Computed values

The point defect Bi_Sn in A15 Mo3Sn (1 out of 8) was studied in GGA-PBEsol, where its energy of substitution equals 1.75 eV.

The point defect Sb_Te in TaPt2Se5Te (Cm) (1 out of 6) was studied in rev-vdW-DF2 (remark: doubtful: it includes the strain energy of another functional's geometry), where its energy of substitution equals 0.52 eV.

The point defect Co_Ru (next to 4 Mo, 4 Ni and 4 Ru) in MoRu4Ni3 (Pmm2) (1 out of 16) was studied in PET-OMat-S (machine-learned potential), where its energy of substitution equals 0.09 eV.

Pd substituting for Nb in Sr2AlNbO6 (Fm-3m) (1 in 4) was studied in LDA (remark: doubtful: it includes the strain energy of another functional's geometry), where its energy of substitution equals 10.30 eV.

The point defect Ni_Pd in PdAu2Sn3 (R-3c) (1 out of 4) was studied in r²SCAN+rVV10, where its energy of substitution equals 0.77 eV.

Within r²SCAN, the point defect I_Se (next to 1 Hg and 3 Mg) in ordered Mg0.5Hg0.5Se (Pmn21) (1 out of 16) is found to have an energy of substitution of 0.87 eV.

Within HSE, the point defect Al_Si (site 1 of 6) in ordered Sn0.5Si3Ge1.5C2 (P1) (1 out of 18) is found to have an energy of substitution of -1.83 eV.

Within r²SCAN, the point defect Sn_Al (8-fold site) in CoAgAl3 (P3m1) (1 out of 18) is found to have an energy of substitution of 0.58 eV.

Na substituting for Sr in Sr2Ag4GaSn3 (C222) (1 in 6) was studied in PET-OMat-S (machine-learned potential), where its energy of substitution equals 1.54 eV.

Within r²SCAN+D3(BJ), the point defect Cl_F (site 1 of 5) in NaHf2VF11 (C2/m) (1 out of 22) (remark: doubtful: it includes the strain energy of another functional's geometry) is found to have an energy of substitution of 2.90 eV.

The point defect Fe_W in tungsten diarsenide (WAs2) (C2/m) (1 out of 12) was studied in PET-OMat-S (machine-learned potential), where its energy of substitution equals 0.45 eV.

The point defect In_Pd in La4PdZn (P4/mcc) (1 out of 4) was studied in GGA-PBEsol, where its energy of substitution equals 0.76 eV.

Co substituting for Cu in Ag2CuSiS4 (I-4) (1 in 4) was studied in GGA-PBEsol, where its energy of substitution equals -0.04 eV.

The point defect Ga_Si in barium orthothiosilicate (Ba2SiS4) (P21/m) (1 out of 4) was studied in HSE (remark: doubtful: it includes the strain energy of another functional's geometry), where its energy of substitution equals 2.12 eV.

Within PET-OMat-S (machine-learned potential), the point defect In_Ge in A15 Mo3Ge (1 out of 8) is found to have an energy of substitution of 1.53 eV.

Within SOGGA, P substituting for S in Pb4SnSSe4 (R3m) (1 in 4) (remark: doubtful: it includes the strain energy of another functional's geometry) is found to have an energy of substitution of 1.30 eV.

Vanadium at the Mo position (next to 2 S, 3 Se and 1 Te) in ordered MoS0.5Se1.25Te0.25 (Pm) (1 out of 16) was studied in rVV10, where its energy of substitution equals -0.06 eV.

Within PET-OMat-S (machine-learned potential), the point defect Co_Ni (site 1 of 2) in Hf2TiPd2Ni2Sb4 (P1) (1 out of 6) is found to have an energy of substitution of 0.23 eV.

Within r²SCAN+rVV10, the point defect Ti_Mn in manganese ditelluride (MnTe2) (P-3m1) (1 out of 9) (remark: doubtful: it includes the strain energy of another functional's geometry) is found to have an energy of substitution of -0.94 eV.

The point defect S_Se in Ti3Se (P1) (1 out of 8) was studied in optPBE-vdW (remark: doubtful: it includes the strain energy of another functional's geometry), where its energy of substitution equals -0.92 eV.

The point defect Te_Se (next to 1 In) in YInSe3 (P3m1) (1 out of 27) was studied in LDA (remark: doubtful: it includes the strain energy of another functional's geometry), where its energy of substitution equals 0.76 eV.

Within r²SCAN+rVV10, vanadium at the Pb position in rock salt lead monotelluride (1 out of 16) is found to have an energy of substitution of 0.59 eV.

The point defect Al_Zn (next to 4 Au, 4 Ir and 6 Zn) in Ir2AuZn3 (P4/mmm) (1 out of 12) was studied in GGA-PBEsol, where its energy of substitution equals -1.27 eV.

The point defect In_Cu (site 2 of 2) in enargite-type Cu3SbS4 (1 out of 12) was studied in HSE, where its energy of substitution equals 0.10 eV.

The point defect Ge_Si in CsCl-type iron monosilicide (1 out of 16) was studied in PET-OMat-S (machine-learned potential), where its energy of substitution equals 1.26 eV.

Within HSE, the point defect S_As (site 4 of 4) in Ga6AlAs7 (I-4m2) (1 out of 14) is found to have an energy of substitution of 0.62 eV.

Within r²SCAN, the point defect Rh_Co in MnCoGe (P63/mmc) (1 out of 12) (remark: doubtful) is found to have an energy of substitution of -0.70 eV.

V substituting for Mo in NbMoCr4 (F-43m) (1 in 4) was studied in GAM, where its energy of substitution equals -0.10 eV.

Vanadium at the Nb position (site 1 of 4) in Ta2Nb4As3P3 (Cm) (1 out of 12) was studied in PET-OMat-S (machine-learned potential), where its energy of substitution equals 0.56 eV.

Within SevenNet-l3i5 (machine-learned potential), P substituting for O (site 1 of 2) in La3YO6 (R-3) (1 in 24) is found to have an energy of substitution of 6.07 eV.

The point defect Pb_Pt in A15 Mo3Pt (1 out of 8) was studied in GGA-PBEsol, where its energy of substitution equals 2.08 eV.

The point defect Sn_As (site 1 of 4) in Hf3Ni4As4 (P1) (1 out of 12) was studied in GGA-PBEsol, where its energy of substitution equals 1.13 eV.